HISS run on Al2Ga2InP5(010) surface (No. 8), 3.9 Å film finished: IP = 6.51 eV
optPBE-vdW run on SnZnO3 (No. 160) finished: E_form = -1.56 eV/atom
PBEsol+D3(BJ) run on CaAl2Se4, (100) film, about 7 Å thick (on the ordered crystal's own axes) finished: CBM depth below vacuum = 3.26 eV
HSE06 run on OsKRbO2F4 (No. 8) finished: computed E_gap = 3.22 eV
r2SCAN run on AlGaAu2Ba (No. 67), Ni_{Au} defect (4-fold site), 1 in 12 finished: average DOS within approximately ±0.4 eV of the Fermi level = 0.526 states/eV per atom
PET-MAD-S 1.6 (machine-learned potential) run on Cd4KRbCs2Sb4 (No. 12) finished: E_form = -0.54 eV/atom
r2SCAN run on Al2FeLaO6 (No. 146), F_{O} defect (site 1 of 2), 4.17% F (remark: not the ground state) finished: cell spin magnetic moment = 19 Bohr magnetons, largest on-site spin moment = 4.000 Bohr magnetons
r2SCAN run on TiW7 (Im-3m), Hf substituting for Ti, 1 in 4 finished: a-axis length = 6.342 Å, ⟨d_NN⟩ (dopant site, 8-fold coordination) = 2.777 Å, volume change per atom = 0.788 %
PBEsol+DMFT run on RuZr6Se2 (No. 189) finished: maximum long-time d-shell magnetic moment in the paramagnetic phase = 0.070 Bohr magnetons, largest instantaneous d-shell magnetic moment = 1.515 Bohr magnetons, QP mass enhancement = 1.011
PET-MAD-S 1.6 (machine-learned potential) run on TiNb2Ge2 (P4/mbm) finished: Hill-averaged shear modulus G_H = 90.36 GPa, Young's modulus (Voigt–Reuss–Hill average) = 224.7 GPa, single-crystal elastic constant C11 = 257.2 GPa, single-crystal elastic constant C12 = 88.09 GPa, single-crystal elastic constant C13 = 96.74 GPa, single-crystal elastic constant C33 = 234.8 GPa
PET-MAD-S 1.6 (machine-learned potential) run on Pd4Mg3Sb (No. 166), As_{Sb} defect, 1 in 4 finished: ΔE_sub = 0.43 eV
r2SCAN run on K3Sb2 (C2/c), (110) surface, 12.9 Å film finished: surface energy γ = 0.24 J m⁻²